orthorhombic ordered Hg₀.₅Cd₀.₅Te (Pmc2₁); PET-OMat-S (machine-learned potential); average lattice thermal conductivity at 300 K 1.135 W m-1 K-1; mean phonon thermal conductivity κph at 300 K, excluding phonon-isotope scattering 1.138 W m-1 K-1
monoclinic ordered BiSeI₀.₅Br₀.₅ (Pm); HSE06+D3(BJ); calculated band-gap energy 1.80 eV